Calculated properties

With r2SCAN+U+rVV10, we obtain for TlMoCl6 [R-3m, #166] an electric field gradient Vzz at Cl of 11.2 ×10²¹ V/m², an EFG asymmetry parameter η at the Cl site of 0.27, an unsigned quadrupole coupling constant (QCC) of Cl of 22.1 MHz and a frequency of the uppermost Cl NQR line of 11.2 MHz. Calculations on CaAgP [Pnma, #62] with DFT-r2SCAN yield an electric field gradient Vzz at P of 5.46 ×10²¹ V/m² and an EFG asymmetry parameter η at the P site of 0.51. Calculations on Rb4ScPu3Se8 [R-3m, #166] with r2SCAN+rVV10 yield an electric field gradient Vzz at Sc of 0.25 ×10²¹ V/m², an EFG asymmetry parameter η at the Sc site of 0.00, an unsigned quadrupole coupling constant (QCC) of Sc of 1.32 MHz and a frequency of the uppermost Sc NQR line of 0.283 MHz. Calculations on Rh5PdPt6 [Immm] with DFT-r2SCAN yield an electric field gradient Vzz at Pd of -0.65 ×10²¹ V/m², an EFG asymmetry parameter η at the Pd site of 0.69, an unsigned quadrupole coupling constant (QCC) of Pd of 10.4 MHz and a frequency of the uppermost Pd NQR line of 2.90 MHz.